Computed values

Q: What does r2SCAN give for an O atom (bonded to 2 In, 1 Ga and 1 Zn at 1.89 to 2.25 Å) in InGaZnO$_4$ in the amorphous phase (defect-free, melt-quenched sample 4) (remark: such values missed their lab check; a learned potential made the glass)?
A: The ¹⁷O quadrupolar coupling constant C_Q is 2.59 MHz and the EFG asymmetry parameter η is 0.85.

Task: estimate the HSE06 on r²SCAN geometries result for an O atom (neighbours Ga at 1.81 Å (which has 4 O), In at 2.15 Å (6 O), In at 2.16 Å (4 O); 2.86 Å from the defect) at an O vacancy holding one H (charge -1; as H on metal; the missing O was bonded to 2 In, 1 Ga and 1 Zn; nearest metals Ga at 2.1 Å, In at 2.1 Å, Zn at 2.4 Å, In at 2.5 Å and In at 3.6 Å) in a-In–Ga–Zn–O with cation ratio In:Ga:Zn = 3:2:1 (remark: such values missed their lab check; a learned potential made the glass; metals trap two of the electrons, and in HSE06 such forms are almost never as stable as charge +1; includes a lasting rearrangement of the glass).
Answer: ¹⁷O quadrupolar coupling constant C_Q 5.21 MHz and EFG asymmetry parameter η 0.33

Task: estimate the LAK on r²SCAN geometries result for an O atom (bonded to 2 In and 2 Zn; 3.28 Å from the defect) at an O vacancy holding one H (charge +1; as H on metal; the missing O was bonded to 2 In and 2 Zn; nearest metals Zn at 1.7 Å, In at 2.5 Å, In at 2.7 Å, Zn at 2.8 Å and Ga at 3.1 Å) in a-In–Ga–Zn–O with cation ratio In:Ga:Zn = 5:1:3 (remark: such values missed their lab check; a learned potential made the glass; includes a lasting rearrangement of the glass).
Answer: ¹⁷O quadrupolar coupling constant C_Q 3.00 MHz

Task: estimate the LAK on r²SCAN geometries result for an O atom (bonded to 2 Ga and 1 Zn; 2.74 Å from the defect) at an O vacancy (charge 0; the missing O was bonded to 3 In and 1 Ga; nearest metals Ga at 1.7 Å, In at 2.2 Å, In at 2.5 Å, In at 2.6 Å and Zn at 3.1 Å) in amorphous In-Ga-Zn oxide (In:Ga:Zn = 1:3:2) (remark: such values missed their lab check; a learned potential made the glass).
Answer: ¹⁷O quadrupolar coupling constant C_Q 3.72 MHz

Task: estimate the HSE06 on r²SCAN geometries result for an O atom (neighbours In at 2.09 Å (which has 4 O), In at 2.15 Å (6 O), In at 2.16 Å (3 O); 2.3 Å from the defect) at an O vacancy (charge 0; the missing O was bonded to 2 In and 2 Zn; nearest metals In at 1.7 Å, Zn at 2.2 Å, In at 2.4 Å, Zn at 2.6 Å and Zn at 3.3 Å) in amorphous ternary oxide containing indium and zinc in a mole ratio of 2 to 1 (remark: such values missed their lab check; a learned potential made the glass).
Answer: ¹⁷O quadrupolar coupling constant C_Q 5.64 MHz and EFG asymmetry parameter η 0.13

Q: What does HSE06 on r²SCAN geometries give for an O atom (bonded to 3 In and 1 Zn; 3.82 Å from the defect) at interstitial H (charge +1; as a hydroxyl; nearest metals Zn at 2.5 Å, Zn at 2.5 Å, In at 2.6 Å, Zn at 2.7 Å and In at 2.7 Å) in a-In–Ga–Zn–O with cation ratio In:Ga:Zn = 1:1:4 (remark: such values missed their lab check; a learned potential made the glass; includes a lasting rearrangement of the glass)?
A: The ¹⁷O quadrupolar coupling constant C_Q is 2.69 MHz.

Q: What does HSE06 on r²SCAN geometries give for an O atom (bonded to 1 In and 3 Zn at 2.00 to 2.12 Å) in amorphous ternary oxide containing indium and zinc in a mole ratio of 1 to 3 (defect-free, melt-quenched sample 4) (remark: such values missed their lab check; a learned potential made the glass; the sign means little, as η is near 1)?
A: The ¹⁷O quadrupolar coupling constant C_Q is 1.39 MHz.

Q: What does LAK on r²SCAN geometries give for an O atom (bonded to 3 In and 1 Ga; 2.93 Å from the defect) at an O vacancy (charge 0; the missing O was bonded to 2 In and 1 Ga; nearest metals Ga at 1.6 Å, In at 1.9 Å, In at 2.6 Å, In at 3.5 Å and In at 3.7 Å) in a-In–Ga–Zn–O with cation ratio In:Ga:Zn = 3:1:1 (remark: such values missed their lab check; a learned potential made the glass; it may ionize in a larger cell)?
A: The ¹⁷O quadrupolar coupling constant C_Q is -2.28 MHz.

Task: estimate the LAK on r²SCAN geometries result for an O atom (bonded to 1 In and 2 Ga; 3.50 Å from the defect) at an O vacancy holding one H (charge +1; as H on metal; the missing O was bonded to 1 In, 2 Ga and 1 Zn; nearest metals Ga at 1.8 Å, Ga at 2.1 Å, In at 2.2 Å, Zn at 2.4 Å and Zn at 3.6 Å) in amorphous In-Ga-Zn oxide (In:Ga:Zn = 1:2:1) (remark: such values missed their lab check; a learned potential made the glass).
Answer: ¹⁷O quadrupolar coupling constant C_Q 6.08 MHz

Q: What does LAK on r²SCAN geometries give for an O atom (bonded to 3 In and 1 Ga; 2.74 Å from the defect) at an O vacancy holding two H (charge 0; as two H on metals; the missing O was bonded to 3 In and 1 Zn; nearest metals In at 2.0 Å, In at 2.2 Å, In at 2.3 Å, Zn at 3.1 Å and Ga at 3.6 Å) in a-In–Ga–Zn–O with cation ratio In:Ga:Zn = 2:1:1 (remark: such values missed their lab check; a learned potential made the glass)?
A: The ¹⁷O quadrupolar coupling constant C_Q is 2.39 MHz.

Task: estimate the HSE06 on r²SCAN geometries result for an O atom (bonded to 3 In and 1 Zn; to 3 In without the defect; 2.42 Å from the defect) at an O vacancy (charge +2; the missing O was bonded to 2 In and 1 Zn; nearest metals In at 1.9 Å, Zn at 2.0 Å, In at 2.2 Å, In at 3.0 Å and In at 3.2 Å) in amorphous ternary oxide containing indium and zinc in a mole ratio of 5 to 1 (remark: such values missed their lab check; a learned potential made the glass; the structure isn't a minimum in HSE06).
Answer: ¹⁷O quadrupolar coupling constant C_Q -2.78 MHz

Q: What does r2SCAN give for an O atom (bonded to 3 Zn at 1.87 to 1.92 Å) in a-In–Ga–Zn–O with cation ratio In:Ga:Zn = 1:3:6 (defect-free, melt-quenched sample 1) (remark: such values missed their lab check; a learned potential made the glass; the sign means little, as η is near 1)?
A: The ¹⁷O quadrupolar coupling constant C_Q is 2.75 MHz and the EFG asymmetry parameter η is 0.99.

Q: What does LAK on r²SCAN geometries give for an O atom (bonded to 1 In and 2 Ga; 3.27 Å from the defect) at interstitial H (charge -1; as H on metal; nearest metals Ga at 1.6 Å, In at 1.9 Å, Ga at 2.7 Å, Zn at 3.1 Å and Ga at 3.2 Å) in a-In–Ga–Zn–O with cation ratio In:Ga:Zn = 2:2:1 (remark: such values missed their lab check; a learned potential made the glass; usually not the lowest form at this charge; the sign means little, as η is near 1)?
A: The ¹⁷O quadrupolar coupling constant C_Q is -4.24 MHz.

Task: estimate the r2SCAN result for an O atom (bonded to 1 In and 2 Ga; 3.96 Å from the defect) at an O vacancy holding one H (charge -1; as H on metal; the missing O was bonded to 4 In; nearest metals In at 2.0 Å, In at 2.1 Å, In at 2.2 Å, In at 2.8 Å and Ga at 3.3 Å) in amorphous In-Ga oxide (In:Ga = 1:2) (remark: such values missed their lab check; a learned potential made the glass; metals trap two of the electrons, and in HSE06 such forms are almost never as stable as charge +1).
Answer: ¹⁷O quadrupolar coupling constant C_Q 5.91 MHz and EFG asymmetry parameter η 0.49

Task: estimate the r2SCAN result for an O atom (of a hydroxyl; neighbours Zn at 2.11 Å (which has 4 O), In at 2.28 Å (5 O), In at 2.46 Å (5 O); H at 0.985 Å; 0.99 Å from the defect) at an O vacancy holding two H (charge +2; as one H on metal and a hydroxyl; the missing O was bonded to 1 In, 1 Ga and 2 Zn; nearest metals Zn at 1.8 Å, Zn at 2.0 Å, Ga at 2.2 Å, In at 2.9 Å and Zn at 3.3 Å) in amorphous In-Ga-Zn oxide (In:Ga:Zn = 2:1:2) (remark: such values missed their lab check; a learned potential made the glass).
Answer: ¹⁷O quadrupolar coupling constant C_Q -4.69 MHz and EFG asymmetry parameter η 0.49

Task: estimate the r2SCAN result for an O atom (bonded to 3 In and 1 Zn; 3.54 Å from the defect) at interstitial H (charge -1; as a hydroxyl; nearest metals In at 2.4 Å, In at 2.5 Å, In at 2.6 Å, In at 2.7 Å and In at 2.9 Å) in a-In–Ga–Zn–O with cation ratio In:Ga:Zn = 10:1:1 (remark: such values missed their lab check; a learned potential made the glass; the structure isn't a minimum in HSE06; it may ionize in a larger cell; metals trap two of the electrons, and in HSE06 such forms are almost never as stable as charge +1; includes a lasting rearrangement of the glass).
Answer: ¹⁷O quadrupolar coupling constant C_Q -2.58 MHz and EFG asymmetry parameter η 0.60

Task: estimate the r2SCAN result for an O atom (bonded to 3 Ga; 3.41 Å from the defect) at interstitial H (charge -1; as H on metal; nearest metals Ga at 1.6 Å, Ga at 2.2 Å, Ga at 2.5 Å, Ga at 2.6 Å and Ga at 3.2 Å) in Ga$_2$O$_3$ in the amorphous phase (remark: such values missed their lab check; a learned potential made the glass; usually not the lowest form at this charge; includes a lasting rearrangement of the glass).
Answer: ¹⁷O quadrupolar coupling constant C_Q 5.66 MHz and EFG asymmetry parameter η 0.55

Q: What does r2SCAN give for an O atom (bonded to 2 In and 1 Ga; 2.84 Å from the defect) at an O vacancy (charge +2; the missing O was bonded to 3 Ga; nearest metals Ga at 1.8 Å, Ga at 2.1 Å, Ga at 2.3 Å, In at 2.8 Å and Ga at 3.3 Å) in a-In–Ga–Zn–O with cation ratio In:Ga:Zn = 1:4:1 (remark: such values missed their lab check; a learned potential made the glass; includes a lasting rearrangement of the glass)?
A: The ¹⁷O quadrupolar coupling constant C_Q is 5.84 MHz and the EFG asymmetry parameter η is 0.07.

Q: What does HSE06 on r²SCAN geometries give for an O atom (bonded to 1 In and 3 Zn; 2.75 Å from the defect) at an O vacancy holding one H (charge -1; as H on metal; the missing O was bonded to 1 In and 3 Zn; nearest metals Zn at 1.8 Å, Zn at 2.2 Å, In at 2.3 Å, Zn at 2.5 Å and Zn at 3.1 Å) in amorphous ternary oxide containing indium and zinc in a mole ratio of 1 to 5 (remark: such values missed their lab check; a learned potential made the glass; it may ionize in a larger cell; metals trap two of the electrons, and in HSE06 such forms are almost never as stable as charge +1)?
A: The ¹⁷O quadrupolar coupling constant C_Q is 3.89 MHz.

Q: What does LAK on r²SCAN geometries give for an O atom (bonded to 3 In; 1.50 Å from the defect) at interstitial H (charge +1; as a hydroxyl; nearest metals Zn at 2.2 Å, Zn at 2.4 Å, Zn at 2.5 Å, In at 2.6 Å and In at 2.7 Å) in amorphous ternary oxide containing indium and zinc in a mole ratio of 1 to 1 (remark: such values missed their lab check; a learned potential made the glass; includes a lasting rearrangement of the glass)?
A: The ¹⁷O quadrupolar coupling constant C_Q is 3.68 MHz.

Q: What does HSE06 on r²SCAN geometries give for an O atom (bonded to 4 In; 2.67 Å from the defect) at an O vacancy holding two H (charge 0; as two H on metals; the missing O was bonded to 4 In; nearest metals In at 1.8 Å, In at 2.4 Å, In at 2.5 Å, In at 3.1 Å and In at 3.7 Å) in amorphous In2O3 (remark: such values missed their lab check; a learned potential made the glass)?
A: The ¹⁷O quadrupolar coupling constant C_Q is 4.15 MHz.